| Formula | Space group | Case | observed | Functional | Remark | Result |
|---|---|---|---|---|---|---|
| SnHg<sub>3</sub>S<sub>4</sub> | P-43m | +1% isotropic strain within the (001) plane | - | DFT-HSE06 | - | calculated density 6.307 g/cm3; average nearest-neighbour interatomic distance 2.608 angstrom; minimum distance from Sn to its nearest neighbors 2.759 angstrom; longest Sn–X distance (X = first-shell neighbor) 2.759 angstrom; strain perpendicular to the (001) plane -1.549 % |
| Ti<sub>2</sub>AlC MAX phase | - | under uniaxial strain of -3% in the [1-100] direction | - | MS-PBEl | - | average volume per atom 14 Å³ per atom |
| chalcopyrite magnesium silicon phosphide | - | under uniaxial strain of -3% in the [110] direction | unstrained MgSiP2 (chalcopyrite, I-42d): a = 5.721 Å (298 K), density 2.296 g/cm³ (X-ray) | DFT-HSE06 | - | a-axis length 5.627 angstrom; c-axis lattice parameter 10.38 angstrom; calculated density 2.312 g/cm3; average nearest-neighbour interatomic distance 2.308 angstrom; minimum distance from Si to its nearest neighbors 2.239 angstrom; longest Si–X distance (X = first-shell neighbor) 2.248 angstrom |
| BaAgCuPb<sub>2</sub> | P4/nmm | - | - | DFT-PBEsol | - | average volume per atom 26 Å³ per atom |
| Cu<sub>2</sub>AuSn<sub>4</sub> | R-3m | P = 2.5 GPa | - | PET-OMat-S (machine-learned potential) | - | average volume per atom 21 Å³ per atom |
| YFe<sub>2</sub>GeP | I4mm | - | - | v2-sregTM | - | density of states within about 0.2 eV of the Fermi energy 0.545 states/eV per atom |
| ScB<sub>3</sub>N<sub>4</sub> | P-43m | - | - | DFT-HSE06 | - | calculated direct gap E<sub>g</sub>,dir 4.833 eV |
| La2SiBr2 | R-3m | - | - | r2SCAN+D3(BJ) | doubtful | harmonic mean of the directional hole effective masses 0.950 m_0 |
| Mg<sub>2</sub>MnPN<sub>4</sub> | Fmm2 | - | - | MACE-MPA-0 (machine-learned potential) | - | θ<sub>D</sub>^el 679.5 K |
| Ge<sub>2</sub>Sn<sub>3</sub>ZnO<sub>6</sub> | P4mm | P = 2 GPa | - | rVV10 | - | harmonic mean of the directional hole effective masses 1.353 m_0 |
| Co<sub>3</sub>Ge<sub>2</sub>S<sub>2</sub> | R-3m | - | - | MACE-MPA-0 (machine-learned potential) | - | average volume per atom 14 Å³ per atom |
| NaF5 | I41/amd | at 10 GPa | - | evGW0@PBEsol | - | calculated direct gap E<sub>g</sub>,dir 1.784 eV; optical transition energy (median) 2.112 eV |
| Mo8Cr | I4/mmm | - | - | DFT-HSE06 | - | average volume per atom 15 Å³ per atom |
| HfZrMoN<sub>2</sub> | Cm | - | - | DFT-r2SCAN | - | formation energy from the elements -1.4 eV per atom |
| LaIrPd | Imma | - | - | DFT-r2SCAN | - | formation energy from the elements -0.8 eV per atom |
| Sc<sub>2</sub>FeCo<sub>3</sub> | R-3m | -1.6% isotropic strain within the (0001) plane | - | PBEsol+SOC | - | density of states within about 0.2 eV of the Fermi energy 1.156 states/eV per atom; highest spin magnetic moment among all atomic sites 1.666 Bohr magnetons; highest atom-resolved orbital moment m<sub>L</sub> in absolute value 0.044 Bohr magnetons |